Computed values

- NaAs3O4I2 (Amm2), under an applied pressure of 8 GPa: TASK me* 0.38 m_e